With RPBE//rev-vdW-DF2, we obtain for the decomposition of adsorbed CHNH to adsorbed CH and NH over the Mo/N-terminated (001) surface of β-Mo2N (remark: not checked against measurements) a reaction energy with each species adsorbed separately of -0.82 eV.

Calculations on interstitial H in amorphous Ga2O3 (180-atom sample no. 8) with HSE06 (relaxed in HSE06) (remark: a learned potential made the glass; not checked against measurements; the RPA puts such levels lower in energy) yield a depth of the (+1/-1) level below the conduction band edge with each charge state at its most stable site and only the hydride counted at -1 of -0.09 eV and an EC − ε(+1/-1) with each charge state at its lowest-energy site of -0.09 eV.

Calculations on the point defect C_i in monoclinic hafnium dioxide (in its lowest form at each charge) with DD-r2SCAN (remark: the supercell may bias an open shell's anisotropy; not checked against measurements) yield a minimum principal component of the elastic dipole tensor, charge state +1, Fermi level at the valence band maximum (positive for expansion) of 1.0 eV, an intermediate principal double-force moment of the defect (elastic dipole, positive = expansive), charge +1, Fermi level at the top of the valence band of 6.0 eV and a highest elastic dipole principal value for the defect with charge +1, Fermi level at the top of the valence band (expansion positive) of 11.2 eV.

Calculations on P migration by the interstitial mechanism in Ir in Fm-3m (under 1 bar of P2, as if the solution stayed dilute and no compound formed) with r2SCAN + harmonic transition-state theory (remark: not checked against measurements; the small cell strains the interstitial, raising its energy; the small cell strains the saddle, raising its energy) yield a log₁₀ of the permeability Φ (atoms m⁻¹ s⁻¹) at 100 °C of -45.3, a log₁₀ of the permeability Φ (atoms m⁻¹ s⁻¹) at 400 °C of -17.3 and a log₁₀ of the permeability Φ (atoms m⁻¹ s⁻¹) at 800 °C of -4.3.

With RPBE//r2SCAN+rVV10, we obtain for the reaction Al(TMEDA)* + 3 F* → Al vacancy + AlF3(TMEDA)(g) (TMEDA = tetramethylethylenediamine) at a top Al atom (originally bonded to 2 O and 2 F) on amorphous Al2O3 (7.2 F nm⁻²) (1.11 nm² cell) (remark: not checked against measurements; one patch of a glass that a learned potential made; the surface is metastable, as it has a lower form) an etch product desorption energy of 0.63 eV.

Calculations on the point defect Pt_Si in 4H-silicon carbide (on the 2b site with 4 C neighbours at a mean 1.89 Å) with r2SCAN with HSE06 band edges (remark: spin-orbit coupling matters here, and is left out; less sure for a partly filled d or f shell; the host's gap may be too narrow) yield a (2+/+) defect level above the top of the valence band of 0.81 eV, a (2+/+) defect level below the bottom of the conduction band of 2.33 eV, a (+/0) defect level above the top of the valence band of 1.34 eV, a (+/0) defect level below the bottom of the conduction band of 1.80 eV, a (0/-) defect level above the top of the valence band of 1.85 eV and a (0/-) defect level below the bottom of the conduction band of 1.29 eV.

Calculations on the reaction Zn* + 2 F* + SiI4(g) → Zn vacancy + ZnFI(g) + SiFI3(g) at a top Zn atom (originally bonded to 4 F and 1 O) on fluorine-passivated wurtzite ZnO(10-10) with 11.9 fluorine atoms per nm² (1.34 nm² cell) with RPBE//r2SCAN+rVV10 (remark: r2SCAN+rVV10 missed its lab check on which materials etch; the surface is metastable, as it has a lower form) yield an overall reaction energy per atom removed of 0.03 eV.

Calculations on the Σ3 (110) twist grain boundary in fluorite NiSi2 with r2SCAN yield a minimum Ni-Ni internuclear distance of 2.56 Å, a nearest-neighbour Ni–Si spacing (minimum) of 2.25 Å and a minimum Si-Si internuclear distance of 2.35 Å.